{"compound": "trigonal Cs2NaBr3 (11-20) surface", "space_group": "No. 164", "system": "4.7 Å film", "method": "PBE", "E_vac − E_VBM [eV]": 5.62}
{"compound": "rhombohedral AuCu3OS (11-20) surface", "space_group": "No. 160", "system": "6.6 Å film", "method": "HSE06", "electron affinity [eV]": 3.78}
{"compound": "monoclinic Ge5SiN8", "space_group": "No. 6", "system": "substitutional gallium impurity at the germanium site (site 1 of 5), 1 in 10", "method": "r2SCAN", "net magnetic moment of the simulation cell (spin only) [μB]": 0.998, "maximum site-projected spin moment [μB]": 0.188}
{"compound": "hexagonal tungsten mononitride (11-20) surface", "space_group": "No. 187", "system": "10.0 Å film", "method": "PET-MAD-S 1.6 (machine-learned potential)", "surface energy γ [J m⁻²]": 1.90}
{"compound": "orthorhombic Ag2CuSn (100) surface", "space_group": "No. 31", "system": "6.9 Å film", "method": "PBEsol", "mean nearest-neighbour (NN) spacing [angstrom]": 2.785, "height difference between the highest and lowest nuclei in the film [angstrom]": 4.955, "closest atom–atom distance [angstrom]": 2.727}
{"compound": "tetragonal PdAu2 (001) surface", "space_group": "No. 139", "system": "11.8 Å film", "method": "LDA", "density of states within about 0.2 eV of the Fermi energy [states/eV per atom]": 0.401}
{"compound": "SrCl2", "space_group": "Pnnm", "system": "(100) surface, 13.2 Å film", "method": "PBEsol", "E_vac − E_VBM [eV]": 7.52}
{"compound": "sinoite (disilicon dinitride oxide)", "system": "(010) slab, 11.0 Å film", "method": "PW91", "calculated minimum direct energy gap [eV]": 3.232}
{"compound": "orthorhombic Mg4CdO5 (010) surface", "space_group": "No. 71", "system": "6.5 Å film", "method": "LDA", "mean nearest-neighbour (NN) spacing [angstrom]": 2.105, "height difference between the highest and lowest nuclei in the film [angstrom]": 4.596, "closest atom–atom distance [angstrom]": 2.045}
{"compound": "tetragonal LaNO4 (110) surface", "space_group": "No. 141", "system": "10.0 Å film", "method": "PBEsol", "electron affinity [eV]": 2.99}
{"compound": "W2MoTe2S2Se2", "system": "free-standing 2D crystal", "method": "WC", "effective mass of electrons [m_e]": 0.40}
{"compound": "CrTaSe4", "space_group": "P-6m2", "system": "Mo substituting for Ta, 1 in 4", "method": "PBE", "remark": "doubtful", "density of states within about 0.4 eV of the Fermi energy [states/eV per atom]": 0.414}
{"compound": "tetragonal K2NaCl3 (110) surface", "space_group": "No. 139", "system": "6.2 Å film", "method": "PBE", "electron affinity [eV]": 1.48}
{"compound": "Pt2SnSi", "space_group": "Pmn21", "system": "(100) surface, 5.4 Å film", "method": "PBEsol", "mean nearest-neighbour (NN) spacing [angstrom]": 2.449, "height difference between the highest and lowest nuclei in the film [angstrom]": 3.788, "closest atom–atom distance [angstrom]": 2.364}
{"compound": "Zn4S3Se", "space_group": "Cm", "system": "(010) surface, 9.8 Å film", "method": "PBE", "mean nearest-neighbour (NN) spacing [angstrom]": 2.327, "height difference between the highest and lowest nuclei in the film [angstrom]": 8.359, "closest atom–atom distance [angstrom]": 2.270}
{"compound": "tetragonal IrRhAl2 (110) surface", "space_group": "No. 123", "system": "8.4 Å film", "method": "LDA", "density of states within about 0.2 eV of the Fermi energy [states/eV per atom]": 0.434}
{"compound": "hexagonal InGaS2", "space_group": "No. 186", "system": "free-standing 2D crystal, 2 layers", "method": "RPBE+D3", "remark": "doubtful", "electron affinity [eV]": 4.79}
{"compound": "VCoSi", "space_group": "F-43m", "method": "PET-OMat-S (machine-learned potential)", "remark": "without LO-TO splitting", "top zone-centre optical mode [cm^-1]": 356}
{"compound": "PtCu4", "space_group": "R-3m", "system": "(10-11) surface, 6.8 Å film", "method": "revPBE", "remark": "doubtful: it includes the strain energy of another functional's geometry", "surface energy γ [J m⁻²]": 1.71}
{"compound": "trigonal InGaP2", "space_group": "No. 156", "method": "PBE", "a-axis lattice constant [angstrom]": 4.042, "c [angstrom]": 6.675, "ρ_calc [g/cm³]": 4.334, "mean nearest-neighbour (NN) spacing [angstrom]": 2.437, "closest atom–atom distance [angstrom]": 2.387}
{"compound": "monoclinic ZrTiSi2", "space_group": "No. 11", "method": "PBE", "remark": "doubtful: it includes the strain energy of another functional's geometry", "heat of formation [eV/atom]": -0.82}
{"compound": "wurtzite boron phosphide (11-20) surface", "system": "9.5 Å film", "method": "RPBE", "E_vac − E_VBM [eV]": 5.51}
{"compound": "orthorhombic TiAl2 (010) surface", "space_group": "No. 65", "system": "18.1 Å film", "method": "PBEsol", "density of states within about 0.2 eV of the Fermi energy [states/eV per atom]": 0.460}
{"compound": "NaCl-type sodium bromide (001) surface", "system": "15.1 Å film", "method": "LDA+SOC", "E_vac − E_VBM [eV]": 6.43}